Calculated properties

Calculations on vacancy-assisted sodium migration in ScAl (Pm3̄m) (substitutional on the Al site, paired with an Al vacancy, chemical potentials limited by the elemental phases or spontaneous vacancy formation, competing compounds neglected) with RPBE on r2SCAN geometries (remark: the same calculation in r2SCAN missed its lab check; the whole cell distorts, so it may depend on the cell's size; an upper bound; diffusion in real samples may be far faster) yield an activation energy of diffusion with equilibrium vacancies (Sc-rich) of 2.93 eV and an activation energy of diffusion with equilibrium vacancies (Al-rich) of 3.80 eV.
With optB86b-vdW on r2SCAN geometries, we obtain for vacancy-assisted tantalum migration in NbC (Fm3̄m) (substitutional on the Nb site, paired with a Nb vacancy, chemical potentials limited by the elemental phases or spontaneous vacancy formation, competing compounds neglected) (remark: the same calculation in r2SCAN missed its lab check; diffusion in real samples may be far faster) an activation energy of diffusion with equilibrium vacancies (Nb-rich) of 8.80 eV and an activation energy of diffusion with equilibrium vacancies (C-rich) of 8.67 eV.
Calculations on vacancy-assisted platinum migration in MoC (P6̄m2) (substitutional on the Mo site, paired with a Mo vacancy, chemical potentials limited by the elemental phases or spontaneous vacancy formation, competing compounds neglected) with optB86b-vdW on r2SCAN geometries (remark: the same calculation in r2SCAN missed its lab check; diffusion in real samples may be far faster) yield an activation energy of diffusion with equilibrium vacancies (Mo-rich) of 8.78 eV and an activation energy of diffusion with equilibrium vacancies (C-rich) of 8.33 eV.
Calculations on vacancy-assisted molybdenum migration in Ni₂Al₃ (P3̄m1) (substitutional on the Al site, paired with an Al vacancy, chemical potentials limited by the elemental phases or spontaneous vacancy formation, competing compounds neglected) with PBEsol on r2SCAN geometries (remark: the same calculation in r2SCAN missed its lab check; diffusion in real samples may be far faster) yield an activation energy of diffusion with equilibrium vacancies (Ni-rich) of 2.87 eV and an activation energy of diffusion with equilibrium vacancies (Al-rich) of 3.90 eV.